crystal & space group & case & method & result \\
\hline
NaY2FeO6 & R-3 & +1.5% uniaxial strain along [0001] & PBEsol & mean atomic volume 11.9 Å³/atom \\
Ga2TiO5 & C2/c & +1.6% uniaxial strain along [010], other dimensions held & PBE & total energy per atom referenced to zero strain 2.363 meV/atom; tension-positive uniaxial stress 4.869 GPa \\